Simulation summary

Pb5SnS3Se3 (space group Pmm2), P incorporated on the S sublattice (site 1 of 3), 1 in 12
functional: HSE
calculated maximum gap around the Fermi energy: 0.211 eV
calculated HOMO-LUMO energy gap ΔEHL: 0.000 eV

CsC2O2 (space group C2/m), B incorporated on the C sublattice, 1 in 16
functional: GGA-PBEsol
net spin magnetic moment per cell: 1 μB
maximum spin magnetic moment on a single atom: 0.101 μB

LaIrSbO6(11-20) (space group P312), 10.6 Å film
functional: HSE
conduction band minimum below the vacuum level: 5.2 eV

nickel(II) selenite (NiSeO3) (space group Pnma), (100) surface, 8.8 Å film
functional: r²SCAN
remark: not the ground state
magnetic moment: 0.4 μB per atom